| Compound | Space group | Method | Result |
|---|---|---|---|
| RhPtIn | P63/mmc | DFT-r2SCAN | Rh 4d partial density of states at the Fermi level per eV per Rh atom 0.90; Pt 5d partial density of states at the Fermi level per eV per Pt atom 0.72; In 5s partial density of states at the Fermi level per eV per In atom 0.039; In 5p partial density of states at the Fermi level per eV per In atom 0.17 |
| Ti-Fe compound Ti5Fe7 | P-3m1 | DFT-r2SCAN | Ti 3d partial density of states at the Fermi level per eV per Ti atom 0.62; Fe 3d partial density of states at the Fermi level per eV per Fe atom 0.42 |
| copper magnesium telluride Cu2MgTe3 | P21/m | r2SCAN+rVV10 | Cu 3d partial density of states at the Fermi level per eV per Cu atom 0.14; Te 5s partial density of states at the Fermi level per eV per Te atom 0.010; Te 5p partial density of states at the Fermi level per eV per Te atom 0.39 |
| lanthanum rhodium oxide LaRh4O8 | R-3m | DFT-r2SCAN | La 5d partial density of states at the Fermi level per eV per La atom 0.007; La 4f partial density of states at the Fermi level per eV per La atom 0.004; Rh 4d partial density of states at the Fermi level per eV per Rh atom 0.24; O 2p partial density of states at the Fermi level per eV per O atom 0.073 |
| BiTiGeO6 | P-31c | DFT-r2SCAN | Bi 6s partial density of states at the Fermi level per eV per Bi atom 0.55; Bi 6p partial density of states at the Fermi level per eV per Bi atom 0.020; Ti 3d partial density of states at the Fermi level per eV per Ti atom 0.15; Ge 4s partial density of states at the Fermi level per eV per Ge atom 0.007; Ge 4p partial density of states at the Fermi level per eV per Ge atom 0.030; O 2p partial density of states at the Fermi level per eV per O atom 0.28 |
| strontium manganese platinum oxide Sr2MnPtO6 | I4/m | r2SCAN+U | Sr 4d partial density of states at the Fermi level per eV per Sr atom 0.034; Mn 3d partial density of states at the Fermi level per eV per Mn atom 0.18; Pt 5d partial density of states at the Fermi level per eV per Pt atom 0.91; O 2p partial density of states at the Fermi level per eV per O atom 0.27 |
| Zr-Ru-Al compound ZrRuAl | Pnma | DFT-r2SCAN | Zr 4d partial density of states at the Fermi level per eV per Zr atom 0.59; Ru 4d partial density of states at the Fermi level per eV per Ru atom 0.52; Al 3p partial density of states at the Fermi level per eV per Al atom 0.39 |
| Hf4AlC2Bi | P-6m2 | DFT-r2SCAN | Hf 5d partial density of states at the Fermi level per eV per Hf atom 0.35; Al 3p partial density of states at the Fermi level per eV per Al atom 0.12; C 2p partial density of states at the Fermi level per eV per C atom 0.040; Bi 6s partial density of states at the Fermi level per eV per Bi atom 0.019; Bi 6p partial density of states at the Fermi level per eV per Bi atom 0.36 |
| Ti-Ni-Sn compound TiNi15Sn4 | P4/mmm | DFT-r2SCAN | Ti 3d partial density of states at the Fermi level per eV per Ti atom 0.15; Ni 3d partial density of states at the Fermi level per eV per Ni atom 0.55; Sn 5s partial density of states at the Fermi level per eV per Sn atom 0.025; Sn 5p partial density of states at the Fermi level per eV per Sn atom 0.11 |
| La-Mg-Zn-Al compound LaMgZn2Al | I-4m2 | DFT-r2SCAN | La 5d partial density of states at the Fermi level per eV per La atom 1.28; La 4f partial density of states at the Fermi level per eV per La atom 0.076; Zn 3d partial density of states at the Fermi level per eV per Zn atom 0.014; Al 3p partial density of states at the Fermi level per eV per Al atom 0.34 |
| lithium manganese rhodium sulfide Li3Mn3RhS8 | R-3m | DFT-r2SCAN | Mn 3d partial density of states at the Fermi level per eV per Mn atom 0.53; Rh 4d partial density of states at the Fermi level per eV per Rh atom 0.21; S 3p partial density of states at the Fermi level per eV per S atom 0.30 |
| VW8 | I4/mmm | DFT-r2SCAN | V 3d partial density of states at the Fermi level per eV per V atom 0.48; W 5d partial density of states at the Fermi level per eV per W atom 0.26 |
| Fe-Ir-Pd compound Fe3Ir2Pd | P4/mmm | DFT-r2SCAN | Fe 3d partial density of states at the Fermi level per eV per Fe atom 0.63; Ir 5d partial density of states at the Fermi level per eV per Ir atom 0.41; Pd 4d partial density of states at the Fermi level per eV per Pd atom 0.25 |
| In-Ga-Sn compound In2Ga2Sn | C2/m | DFT-r2SCAN | In 5s partial density of states at the Fermi level per eV per In atom 0.12; In 5p partial density of states at the Fermi level per eV per In atom 0.25; Ga 4s partial density of states at the Fermi level per eV per Ga atom 0.096; Ga 4p partial density of states at the Fermi level per eV per Ga atom 0.26; Sn 5s partial density of states at the Fermi level per eV per Sn atom 0.073; Sn 5p partial density of states at the Fermi level per eV per Sn atom 0.38 |
| Sc-Pt-In compound ScPt2In | P4/mmm | DFT-r2SCAN | Sc 3d partial density of states at the Fermi level per eV per Sc atom 0.49; Pt 5d partial density of states at the Fermi level per eV per Pt atom 0.24; In 5s partial density of states at the Fermi level per eV per In atom 0.094; In 5p partial density of states at the Fermi level per eV per In atom 0.35 |
| Pt2Cu3Zn | P21/m | DFT-r2SCAN | Pt 5d partial density of states at the Fermi level per eV per Pt atom 0.30; Cu 3d partial density of states at the Fermi level per eV per Cu atom 0.13; Zn 3d partial density of states at the Fermi level per eV per Zn atom 0.012 |
| zinc indium antimonide ZnInSb | Pnma | r2SCAN+rVV10 | Zn 3d partial density of states at the Fermi level per eV per Zn atom 0.003; In 5s partial density of states at the Fermi level per eV per In atom 0.025; In 5p partial density of states at the Fermi level per eV per In atom 0.072; Sb 5s partial density of states at the Fermi level per eV per Sb atom 0.012; Sb 5p partial density of states at the Fermi level per eV per Sb atom 0.099 |
| La2SbN | P4/nmm | r2SCAN+rVV10 | La 5d partial density of states at the Fermi level per eV per La atom 0.029; La 4f partial density of states at the Fermi level per eV per La atom 0.010; Sb 5s partial density of states at the Fermi level per eV per Sb atom 0.00; Sb 5p partial density of states at the Fermi level per eV per Sb atom 0.080; N 2p partial density of states at the Fermi level per eV per N atom 0.036 |
| Ni-Cu-Ga compound Ni6CuGa5 | Cmmm | DFT-r2SCAN | Ni 3d partial density of states at the Fermi level per eV per Ni atom 0.58; Cu 3d partial density of states at the Fermi level per eV per Cu atom 0.12; Ga 4s partial density of states at the Fermi level per eV per Ga atom 0.049; Ga 4p partial density of states at the Fermi level per eV per Ga atom 0.26 |
| lanthanum magnesium aluminum telluride La2MgAlTe5 | Cmc21 | r2SCAN+rVV10 | La 5d partial density of states at the Fermi level per eV per La atom 0.55; La 4f partial density of states at the Fermi level per eV per La atom 0.15; Al 3p partial density of states at the Fermi level per eV per Al atom 0.13; Te 5s partial density of states at the Fermi level per eV per Te atom 0.011; Te 5p partial density of states at the Fermi level per eV per Te atom 0.042 |
| Sr-Mg-Ir compound SrMg5Ir2 | Immm | DFT-r2SCAN | Sr 4d partial density of states at the Fermi level per eV per Sr atom 0.44; Ir 5d partial density of states at the Fermi level per eV per Ir atom 0.33 |
| Hf4Rh7Ge6 | Im-3m | DFT-r2SCAN | Hf 5d partial density of states at the Fermi level per eV per Hf atom 0.36; Rh 4d partial density of states at the Fermi level per eV per Rh atom 0.37; Ge 4s partial density of states at the Fermi level per eV per Ge atom 0.050; Ge 4p partial density of states at the Fermi level per eV per Ge atom 0.094 |
| Ca3PdSi3 | C2/m | DFT-r2SCAN | Ca 3d partial density of states at the Fermi level per eV per Ca atom 0.24; Pd 4d partial density of states at the Fermi level per eV per Pd atom 0.26; Si 3p partial density of states at the Fermi level per eV per Si atom 0.34 |
| BaPd6Ge4 | P-6m2 | DFT-r2SCAN | Ba 5d partial density of states at the Fermi level per eV per Ba atom 0.51; Pd 4d partial density of states at the Fermi level per eV per Pd atom 0.25; Ge 4s partial density of states at the Fermi level per eV per Ge atom 0.046; Ge 4p partial density of states at the Fermi level per eV per Ge atom 0.41 |